r²SCAN run on Y2NiSi3Se (Cmcm) finished: volume per atom = 18.6 A^3/atom